First-principles data

1. tetragonal V2Mn4GeSi (P4/mmm): DFT-HSE06 frequency of the lowest Γ-point optical mode (negative values denote imaginary frequencies) 187.0 cm⁻¹
2. Pt2Ni2AgRu3 (I4mm), on the lattice of Pt2Ni2CuRu3: MS0 DOS near EF (about ±0.2 eV) 1.242 states/eV per atom